First-principles data

crystal  system  method  remark  result
low-density amorphous InGaZnO4 (5.53 g/cm³)  O atom (bonded to 1 In, 1 Ga and 2 Zn at 1.90 to 2.24 Å), no defects, quench #6  r²SCAN  such values missed their lab check; a learned potential made the glass  electric quadrupole coupling constant C_Q of the O-17 nucleus 2.70 MHz; quadrupolar asymmetry parameter ηQ 0.89
amorphous In-Zn-O with In:Zn = 1:2  O atom (bonded to 3 In and 1 Zn; 3.84 Å from the defect) at interstitial H (charge +1; as a hydroxyl; nearest metals Zn at 2.5 Å, In at 2.5 Å, In at 2.7 Å, In at 2.7 Å and In at 2.8 Å)  HSE06 on r²SCAN geometries  such values missed their lab check; a learned potential made the glass  electric quadrupole coupling constant C_Q of the O-17 nucleus 1.73 MHz
amorphous oxide with a metal composition of In:Ga:Zn = 3:1:1  O atom (bonded to 2 In and 1 Zn; 3.85 Å from the defect) at an O vacancy (charge +2; the missing O was bonded to 2 In and 2 Zn; nearest metals In at 2.0 Å, Zn at 2.3 Å, Zn at 2.3 Å, In at 3.0 Å and Zn at 3.4 Å)  r²SCAN  such values missed their lab check; a learned potential made the glass; includes a lasting rearrangement of the glass  electric quadrupole coupling constant C_Q of the O-17 nucleus 2.67 MHz; quadrupolar asymmetry parameter ηQ 0.87
amorphous In-Ga-Zn oxide (In:Ga:Zn = 2:1:1)  O atom (bonded to 2 In, 1 Ga and 1 Zn; 2.80 Å from the defect) at an O vacancy holding one H (charge +1; as H on metal; the missing O was bonded to 2 In, 1 Ga and 1 Zn; nearest metals In at 2.1 Å, Zn at 2.2 Å, In at 2.2 Å, Ga at 2.5 Å and Zn at 3.0 Å)  HSE06 on r²SCAN geometries  such values missed their lab check; a learned potential made the glass  electric quadrupole coupling constant C_Q of the O-17 nucleus -2.26 MHz
amorphous oxide with a metal composition of In:Ga:Zn = 5:1:6  O atom (bonded to 1 In and 3 Zn; 3.34 Å from the defect) at interstitial H (charge -1; as H on metal; nearest metals In at 1.9 Å, Zn at 1.9 Å, Zn at 3.0 Å, In at 3.1 Å and In at 3.3 Å)  HSE06 on r²SCAN geometries  such values missed their lab check; a learned potential made the glass; usually not the lowest form at this charge  electric quadrupole coupling constant C_Q of the O-17 nucleus 3.24 MHz
amorphous oxide with a metal composition of In:Ga:Zn = 10:1:1  O atom (bonded to 4 In; 2.87 Å from the defect) at an O vacancy holding two H (charge 0; as two H on metals; the missing O was bonded to 3 In; nearest metals In at 1.7 Å, In at 2.3 Å, In at 2.3 Å, In at 3.1 Å and In at 3.6 Å)  HSE06 on r²SCAN geometries  such values missed their lab check; a learned potential made the glass  electric quadrupole coupling constant C_Q of the O-17 nucleus 2.48 MHz
amorphous Ga-Zn-O with Ga:Zn = 5:1  O atom (bonded to 2 Ga at 1.77 to 1.78 Å), no defects, quench #1  r²SCAN  such values missed their lab check; a learned potential made the glass  electric quadrupole coupling constant C_Q of the O-17 nucleus -4.88 MHz; quadrupolar asymmetry parameter ηQ 0.86
amorphous oxide with a metal composition of In:Ga:Zn = 4:1:1  O atom (bonded to 1 In, 1 Ga and 1 Zn at 1.88 to 2.14 Å), no defects, quench #2  r²SCAN with semicore states  such values missed their lab check; a learned potential made the glass  electric quadrupole coupling constant C_Q of the O-17 nucleus 3.87 MHz
amorphous In-Ga-O with In:Ga = 1:1  O atom (bonded to 2 In and 1 Ga; 2.92 Å from the defect) at interstitial H (charge -1; as H on metal; nearest metals Ga at 1.7 Å, In at 2.0 Å, In at 2.7 Å, Ga at 3.0 Å and In at 3.6 Å)  r²SCAN  such values missed their lab check; a learned potential made the glass; usually not the lowest form at this charge  electric quadrupole coupling constant C_Q of the O-17 nucleus 4.96 MHz; quadrupolar asymmetry parameter ηQ 0.55
amorphous oxide with a metal composition of In:Ga:Zn = 5:1:3  O atom (bonded to 1 In and 2 Ga; 2.40 Å from the defect) at interstitial H (charge -1; as a hydroxyl; nearest metals Zn at 2.3 Å, Zn at 2.6 Å, Zn at 2.6 Å, In at 2.7 Å and Ga at 3.0 Å)  LAK on r²SCAN geometries  such values missed their lab check; a learned potential made the glass; it may ionize in a larger cell; metals trap two of the electrons, and in HSE06 such forms are almost never as stable as charge +1  electric quadrupole coupling constant C_Q of the O-17 nucleus 4.91 MHz
amorphous oxide with a metal composition of In:Ga:Zn = 2:3:1  O atom (bonded to 1 In and 2 Ga; 2.60 Å from the defect) at an O vacancy (charge 0; the missing O was bonded to 1 In and 2 Ga; nearest metals Ga at 1.4 Å, Ga at 1.7 Å, In at 2.3 Å, Ga at 3.5 Å and Zn at 3.6 Å)  r²SCAN  such values missed their lab check; a learned potential made the glass  electric quadrupole coupling constant C_Q of the O-17 nucleus 5.67 MHz; quadrupolar asymmetry parameter ηQ 0.52
amorphous oxide with a metal composition of In:Ga:Zn = 2:2:1  O atom (bonded to 3 In; 3.00 Å from the defect) (the higher in coupling of 2 such) at interstitial H (charge -1; as H on metal; nearest metals In at 1.8 Å, Ga at 2.7 Å, In at 2.9 Å, Ga at 3.3 Å and Ga at 3.7 Å)  LAK on r²SCAN geometries  such values missed their lab check; a learned potential made the glass; usually not the lowest form at this charge; includes a lasting rearrangement of the glass  electric quadrupole coupling constant C_Q of the O-17 nucleus 5.34 MHz